DFT results

At the r²SCAN+rVV10 level, La6P2NTe3 (C2/m) shows an average partial charge on lanthanum by Bader partitioning of 1.58 e, an average partial charge on phosphorus by Bader partitioning of -1.86 e, an average partial charge on nitrogen by Bader partitioning of -1.88 e and an average partial charge on tellurium by Bader partitioning of -1.30 e.

At the DFT (r2SCAN) level, Ba2TaNb4O9 (P4/mmm) shows an average partial charge on barium by Bader partitioning of 1.59 e, an average partial charge on tantalum by Bader partitioning of 2.81 e, an average partial charge on niobium by Bader partitioning of 1.51 e and an average partial charge on oxygen by Bader partitioning of -1.34 e.

At the DFT (r2SCAN) level, Li₃Y(BO₃)₂ (P2₁/c) shows an average partial charge on lithium by Bader partitioning of 0.90 e, an average partial charge on yttrium by Bader partitioning of 2.28 e, an average partial charge on boron by Bader partitioning of 2.41 e and an average partial charge on oxygen by Bader partitioning of -1.63 e.

At the DFT (r2SCAN) level, Sr₈La (I4/mmm) shows an average partial charge on strontium by Bader partitioning of 0.34 e and an average partial charge on lanthanum by Bader partitioning of -2.72 e.

According to DFT (r2SCAN), CrNiIr₂ (Pmmm) has an average partial charge on chromium by Bader partitioning of 1.03 e, an average partial charge on nickel by Bader partitioning of 0.23 e and an average partial charge on iridium by Bader partitioning of -0.63 e.

At the DFT (r2SCAN) level, Sc₂RhPt₃Si₄ (P4̄m2) shows an average partial charge on scandium by Bader partitioning of 1.68 e, an average partial charge on rhodium by Bader partitioning of -0.88 e, an average partial charge on platinum by Bader partitioning of -2.22 e and an average partial charge on silicon by Bader partitioning of 1.05 e.

At the r²SCAN+U level, CaMn₃O₆ (P2₁/c) shows an average partial charge on calcium by Bader partitioning of 1.61 e, an average partial charge on manganese by Bader partitioning of 1.87 e and an average partial charge on oxygen by Bader partitioning of -1.20 e.

According to DFT (r2SCAN), KAc2RuO5 (P4/mbm) has an average partial charge on potassium by Bader partitioning of 0.84 e, an average partial charge on actinium by Bader partitioning of 2.23 e, an average partial charge on ruthenium by Bader partitioning of 1.30 e and an average partial charge on oxygen by Bader partitioning of -1.32 e.

At the DFT (r2SCAN) level, CoP (Cmc2₁) shows an average partial charge on cobalt by Bader partitioning of 0.23 e and an average partial charge on phosphorus by Bader partitioning of -0.23 e.

According to DFT (r2SCAN), La₄SnCSb (Cmcm) has an average partial charge on lanthanum by Bader partitioning of 1.44 e, an average partial charge on tin by Bader partitioning of -1.99 e, an average partial charge on carbon by Bader partitioning of -1.94 e and an average partial charge on antimony by Bader partitioning of -1.82 e.

At the DFT (r2SCAN) level, RhPd₃ (I4/mmm) shows an average partial charge on rhodium by Bader partitioning of 0.13 e and an average partial charge on palladium by Bader partitioning of -0.04 e.

At the DFT (r2SCAN) level, ScZn2In (Ama2) shows an average partial charge on scandium by Bader partitioning of 1.43 e, an average partial charge on zinc by Bader partitioning of -0.44 e and an average partial charge on indium by Bader partitioning of -0.55 e.